rigid-ion Morse (force field) predicts that LiNbO3-type NiTiO3 (ε_biax = -1% in the (0001) plane) has a strain-induced change in total energy of 2.633 meV/atom and a ⟨σ∥⟩ (tension positive) of -4.197 GPa.
optB86b-vdW predicts that 2H-WS2 (P63/mmc) has a CBM effective mass of 0.54 m₀.
PBE gives orthorhombic Al2AsSb (Pmn21, No. 31) (-4.5% [010] uniaxial strain, lateral dimensions fixed) a calculated Eg (direct) of 0.820 eV.
PET-OMat-S (machine-learned potential) predicts that rhombohedral CdZn3S3Se (R3m, No. 160) (uniaxial strain ∥ [0001]: -1%) has a volume per atom of 22.3 Å³ per atom.
MACE-MPA-0 (machine-learned potential) gives a sheet of VReS4 (+2% biaxial strain in its plane) a strain-induced change in total energy of 3.146 meV/atom and a mean in-plane 2D stress (positive = tensile) of 1.857 N/m.
PET-OMAD-S (machine-learned potential) gives tetragonal Hf3ZrO8 (P-4m2, No. 115) (ε_biax = -2.4% in the (001) plane) a volume per atom of 10.5 Å³ per atom.
MACE-MPA-0 (machine-learned potential) predicts that Fe4CoNi (Amm2) has an E_form of 0.00 eV per atom.
r²SCAN gives an ultrathin sheet of Ga2TeSe (uniaxial Δa/a0 = -1%, with a the shortest lattice vector) (remark: doubtful) an electron affinity of 4.17 eV.